We ran r2SCAN with independent particles and HSE06's gap, where absorption reaches 1 per μm on Sr$_{4}$Al$_{6}$O$_{11}$Te (Cm, no. 8) (remark: by direct transitions alone, 0.36 eV above the indirect gap) and found that its photon energy at which absorption reaches 1 per μm is 4.07 eV.
When BaSrNI (P2/m, no. 10) is calculated with r2SCAN+rVV10 with independent particles and HSE06's gap, where absorption reaches 1 per μm (remark: 0.55 eV above the gap), the photon energy at which absorption reaches 1 per μm is 2.64 eV.
We ran r2SCAN+rVV10 with independent particles and HSE06's gap, where absorption reaches 1 per μm on Zn2InSi2As5 (C2221) and found that its photon energy at which absorption reaches 1 per μm is 1.78 eV.
We ran r2SCAN with independent particles and HSE06's gap, where absorption reaches 1 per μm on Na2Lu2B2TeO10 (P21/c) (remark: 0.45 eV above the gap) and found that its photon energy at which absorption reaches 1 per μm is 5.48 eV.
When Ba$_{8}$Ti$_{3}$SiS$_{16}$ (Cm, no. 8) is calculated with r2SCAN with independent particles and HSE06's gap, where absorption reaches 1 per μm (remark: by direct transitions alone, 0.12 eV above the indirect gap), the photon energy at which absorption reaches 1 per μm is 3.60 eV.
We ran r2SCAN with independent particles and r2SCAN's gap, where absorption reaches 1 per μm on Li$_{2}$Cd$_{3}$SiAs$_{4}$ (P$\bar{4}$2m, no. 111) and found that its photon energy at which absorption reaches 1 per μm is 0.75 eV.
When ordered In$_{0.5}$Ga$_{1.5}$Se$_{3}$ (P1, no. 1) (gap: HSE06, wavelength: 1550, thickness: 500) is calculated with r2SCAN with independent particles and HSE06's gap, where absorption reaches 1 per μm, the photon energy at which absorption reaches 1 per μm is 2.07 eV.
We ran r2SCAN+rVV10 with independent particles and HSE06's gap, where absorption reaches 1 per μm on Cs2Te3 (Immm) and found that its photon energy at which absorption reaches 1 per μm is 2.08 eV.